AlHf4N3 (P63/mmc), face: (0 0 1), rich: N / DFT (r2SCAN) / (001) surface energy γ for the lowest-energy termination at the nitrogen-rich limit: 2.24 J m-2 / work function Φ of the lowest-energy (001) surface termination at the N-rich limit: 4.09 eV
CoAl2 (Fd-3m), carbon interstitial defect (C_i) / DFT (r2SCAN) / binding energy of an extra carbon atom to the host lattice: -1.10 eV / ΔV_rel(C_i): 9.5 Å³ / change in total magnetic moment of the cell on adding one C atom: 0.00 Bohr magnetons
Fe2Co3Al (P-3m1) / DFT (r2SCAN) / root-mean-square Fermi speed ⟨v_F²⟩^(1/2): 9.39 10⁵ m/s / plasma frequency for light polarized along a: 5.88 eV / b-axis plasma energy ħω_p: 5.88 eV / plasma frequency along the c axis: 4.80 eV
BaCuSiTe3 (Pc) / r²SCAN+rVV10 / V/N: 31.0 Å^3/atom
Sr2MgTeO6 (C2/m), (110) surface / r²SCAN+D3 / ionisation potential from a semi-local functional: 4.70 eV / χ (semilocal DFT): 1.07 eV
LaNi2Si2 (I4/mmm) / DFT (PBEsol) / incompressibility: 132 GPa
Pr3Pt8Pb (R3m) / DFT (r2SCAN) / shear modulus: 56 GPa / Young's modulus (Y): 150 GPa
Cd2ZnTe2Se (Cmc21), gallium dopant on a zinc site (Ga_Zn) / a hydrogen-like model (on r²SCAN's band mass) (remark: a hydrogen-like estimate) / donor level below the CBM (HSE06): 0.01 eV / HSE06 depth of the defect's deepest level from the nearer band edge: 0.01 eV